the reaction SiCl3CH2CHCH2* → SiCl2CH2CHCH2* + Cl* on Ni-terminated δ-Ni2Si(100) (axes b < a < c)
functional: harmonic transition-state theory on optB88-vdW//rev-vdW-DF2
remark: the same calculation in rev-vdW-DF2 missed its lab check on barriers
log10(k$_f$/s⁻¹) at 200 °C: 8.1
log10(k$_f$/s⁻¹) at 300 °C: 8.8
log10(k$_f$/s⁻¹) at 400 °C: 9.3
log10 of the site-normalized backward rate constant in s⁻¹ at unit coverages, 300 °C: -0.8
log10 of the fraction of gas-phase collisions with the surface that lead to reaction at 300 °C: 0.0